compound  system  functional  remark  result
model 2 of the SiO2/Si3N4 interface  Si dangling bond (backed by three N) (charge -1; 5.4 Å into the amorphous Si3N4 from the interface; nearest its centre are Si at 0.0 Å, N at 1.7 Å and N at 1.7 Å) in a stack  PBEsol on HSE06 geometries  atoms' shifts narrowly missed their lab check; one small model of the interface; the defect has rebonded away from its first site  defect-induced initial-state ΔE_B(Si 2p) for one atom at a distance of 0.0 Å from the defect center -0.16 eV; mean initial-state N 1s core-electron binding energy shift (ΔCEBE) induced by the defect on 2 atoms lying 1.7 Å from its centre, the lower in value of 2 classes at that radius -0.27 eV; initial-state N 1s core-level shift (CLS) in binding energy due to the defect for a single atom at 1.7 Å from its centre (higher in value of 2 inequivalent sites there) -0.15 eV; defect-induced initial-state ΔE_B(Si 2p) for one atom at a distance of 2.3 Å from the defect center -0.92 eV; defect-induced initial-state ΔE_B(Si 2p) for one atom at a distance of 2.8 Å from the defect center -0.21 eV; defect-induced initial-state ΔE_B(Si 2p) for one atom at a distance of 2.9 Å from the defect center -0.25 eV
gaseous SbMe2(OSiMe3)  -  PBE0-D3(BJ)  -  central-atom-to-ligand Sb-C distance 2.140 Å; central-atom-to-ligand Sb-O distance 1.969 Å; IAO charge on the central Sb 1.00 e; central-atom Sb charge from Bader charge analysis 1.37 e